Formula	Symmetry	System	Theory	Remark	Result
CaB2C14	Cmmm	-	r2SCAN, at 300 K with vibrations	-	phonon-corrected volume V at 300 K from the r2SCAN meta-GGA 11.76 Å3/atom
BeI12Zr6	#148	-	HSE06	-	frequency of the highest-intensity Raman-active mode at the HSE06 level 123 1/cm; Raman scattering efficiency of the strongest peak above 50 cm⁻¹ (HSE06) 2419.9 10⁻⁹ per cm and steradian; HSE06 Raman efficiency summed over all non-longitudinal modes above 50 cm⁻¹ 8562.7 10⁻⁹ per cm and steradian; HSE06 area fraction of the strongest peak in the Raman spectrum 28 %; highest Γ-point phonon frequency without LO–TO splitting (HSE06) 649 1/cm
Ba2LuS6Ta	#14	(110) face	r2SCAN	may be polar	γ_surf 0.58 J/m2
Cs2GeMgTe4	#5	-	r2SCAN+rVV10	-	volumetric mass density 4.45 g cm⁻³; energy relative to competing phases 8 meV per atom; cohesive energy per atom 3.06 eV atom⁻¹
SrLaZrTaO4N2	P21	gap: HSE06, wavelength: 775, thickness: 500	an independent-particle absorption spectrum (r2SCAN, shifted to HSE06's gap)	-	computed offset of the absorption edge above E_g 0.30 eV; n(775 nm) 2.40; refractive-index anisotropy at 775 nm 0.060
LiAlO2 (lithium aluminate)	#62	-	r2SCAN+rVV10	-	shear modulus of elasticity 144 GPa; E 344 GPa
Ga2NaZn9	#141	(100) face	r2SCAN	-	γ_surf 0.76 J/m2
Li3UF6	Cmcm	-	r2SCAN+U	the magnetic order is undecided	maximum local magnetic moment 2.56 μ_B; μ_0M_s 0.33 T; E(lowest non-FM order) − E(FM) 0.0 meV per magnetic atom
B7P7Si2	#160	-	r2SCAN	-	cell volume per atom 12.6 Å3/atom
SScSeTe2Y	#2	-	r2SCAN	-	net spin moment 0.00 Bohr magnetons per atom
B6MgTa2	#166	-	r2SCAN	-	E_f -0.67 eV atom⁻¹
Sb2Sn	#65	(100) face	r2SCAN+rVV10	-	WF 4.63 eV
Ti2CH2	#164	-	optB86b-vdW	-	cell volume per atom 8.3 Å3/atom
LiBO2	I-42d	-	a fit to the RPA's screening (on r2SCAN's bands)	-	inverse screening length 1.54 Å⁻¹
Ti3Sn	Cmcm	-	r2SCAN	-	√⟨v_F²⟩ 2.00 10⁵ m/s; Drude plasma frequency for E ∥ a 1.98 eV; b-axis plasma energy ħω_p 1.34 eV; c-axis plasma frequency 1.89 eV
CaDy2N6Ta2W	#20	-	r2SCAN	-	a-axis lattice thermal conductivity at 300 K (r2SCAN, phonon BTE) 28.54 W m⁻¹ K⁻¹; lattice thermal conductivity along the b axis at 300 K (BTE, r2SCAN) 29.82 W m⁻¹ K⁻¹; lattice thermal conductivity along the c axis at 300 K (BTE, r2SCAN) 21.84 W m⁻¹ K⁻¹; phonon MFP at 50% of cumulative κ_L at 300 K from the Boltzmann transport equation with r2SCAN 123.1 nm; directionally averaged lattice thermal conductivity κ_l at 300 K for a monoisotopic composition (Peierls–Boltzmann equation, r2SCAN) 28.07 W m⁻¹ K⁻¹; Γ_4ph/Γ_total of heat-carrying phonons at 300 K (r2SCAN, BTE) 3.9 %
Al2MgSb2Te2Zn	#156	-	r2SCAN	-	volumetric mass density 4.61 g cm⁻³; energy relative to competing phases 176 meV per atom; cohesive energy per atom 2.87 eV atom⁻¹; N(E_F) 0.17 per eV per atom
MnO4Ti	#65	element: Mn	PBEsol+U+V (U and V by linear response)	-	PBEsol+U+V max. site moment 2.80 μ_B
C3Mo2Ti	#194	-	PBEsol	-	resistivity of a square wire of width 8 nm at 300 K 42.9 μΩ-cm
BaGa4Nb4O24Sr7	#215	-	PBE0	-	net spin moment 0.00 Bohr magnetons per atom
Co7ZnB4	Cmmm	-	r2SCAN	-	cell volume per atom 8.8 Å3/atom
HfK2O6Re	#225	(211) face	r2SCAN+rVV10	-	WF 4.42 eV
GaHg2ITe3	#8	temperature: 300	r2SCAN+rVV10	-	LTC in the direction of easiest heat flow at 300 K from the phonon Boltzmann equation at the r2SCAN level 0.73 W m⁻¹ K⁻¹; directionally averaged lattice thermal conductivity κ_l at 300 K for a monoisotopic composition (Peierls–Boltzmann equation, r2SCAN) 0.63 W m⁻¹ K⁻¹; Γ_4ph/Γ_total of heat-carrying phonons at 300 K (r2SCAN, BTE) 22.9 %; phonon MFP at 50% of cumulative κ_L at 300 K from the Boltzmann transport equation with r2SCAN 31.3 nm; a-axis lattice thermal conductivity at 300 K (r2SCAN, phonon BTE) 0.70 W m⁻¹ K⁻¹; lattice thermal conductivity along the b axis at 300 K (BTE, r2SCAN) 0.48 W m⁻¹ K⁻¹
K3Ge	P1	-	r2SCAN	-	minimum plasma frequency over all directions 1.37 eV; ω_p (maximum over directions) 2.15 eV; Drude plasma frequency for E ∥ a 2.15 eV; b-axis plasma energy ħω_p 1.45 eV; c-axis plasma frequency 1.48 eV; √⟨v_F²⟩ 3.71 10⁵ m/s